- orthorhombic MnPrSi2 in Cmcm: r²SCAN Pr 5d orbital occupancy per atom 2.4, band center ε_5d − E_F of occupied Pr states -2.62 eV, Mn 3d orbital occupancy per atom 5.7, band center ε_3d − E_F of occupied Mn states -2.73 eV, Si 3p orbital occupancy per atom 3.0, band center ε_3p − E_F of occupied Si states -3.49 eV
- orthorhombic TiLa2SrN4 in Cmcm: r²SCAN La 5d orbital occupancy per atom 1.5, occupied La 5d band center relative to the valence band maximum -1.86 eV, La 4f orbital occupancy per atom 0.2, occupied La 4f band center relative to the valence band maximum -1.18 eV, Ti 3d orbital occupancy per atom 2.3, occupied Ti 3d band center relative to the valence band maximum -2.23 eV
- C4H6N2OS in P212121: r²SCAN+rVV10 C 2p orbital occupancy per atom 2.9, occupied C 2p band center relative to the valence band maximum -5.00 eV, H 1s orbital occupancy per atom 0.6, occupied H 1s band center relative to the valence band maximum -6.41 eV, O 2p orbital occupancy per atom 4.8, occupied O 2p band center relative to the valence band maximum -2.79 eV
- monoclinic C6H6N2O2 in P21/c: r²SCAN+rVV10 N 2p orbital occupancy per atom 3.9, occupied N 2p band center relative to the valence band maximum -6.16 eV